Computed values

## NbMoCN [R3m], -1% biaxial strain in the (0001) plane
PBE results
V/N: 10.8 Å3/atom

## orthorhombic Ti2N2ClBr [Pmm2], +1.5% biaxial strain in the (001) plane, other dimensions held
LDA results
frequency of the lowest Γ-point optical mode (negative values denote imaginary frequencies): 79.66 cm⁻¹

## LiInS2 [R3m]
RPBE results
harmonic mean of the directional hole effective masses: 0.846 m₀

## cubic W [Im-3m]
PBE results
elastic constant C44: 143.2 GPa
Poisson's ratio from the Hill-averaged bulk and shear moduli: 0.290
polycrystalline longitudinal sound velocity: 5.161 km s⁻¹
isotropic aggregate VS: 2.806 km s⁻¹
Debye temperature derived from elastic moduli: 368.6 K
experiment: C44 161 GPa (cubic, single crystal, 298 K, adiabatic), Poisson's ratio 0.28 (bcc), longitudinal speed of sound 5220 m/s (298 K, annealed), transverse speed of sound 2840 m/s, or 2.84 km/s (bcc), Debye temperature 388 K (bcc, 0 K, calorimetric)